DFT results

PBE run on CuGaTi2O6 (R3), ε_[1-100] = +1.6%, uniaxial finished: calculated direct band gap = 0.997 eV